{"compound": "otherwise H-saturated Si(110)", "system": "reaction AsH3(g) → AsH2* + H* (dissociative adsorption) at two bonded surface atoms (bare Si and bare Si), 1.25 nm² surface cell", "method": "r2SCAN+rVV10", "As-Si internuclear distance across the new bond in the optimized product structure [Å]": 2.39, "H-Si internuclear distance across the new bond in the optimized product structure [Å]": 1.50}
{"compound": "clean Si(001)-(2×1) with a subsurface As atom under the reaction site", "system": "reaction AsH3(g) → AsH2* + H* (dissociative adsorption) at the two atoms of one dimer (bare Si and bare Si), 2.36 nm² surface cell", "method": "r2SCAN+rVV10", "As-Si internuclear distance across the new bond in the optimized product structure [Å]": 2.38, "H-Si internuclear distance across the new bond in the optimized product structure [Å]": 1.49}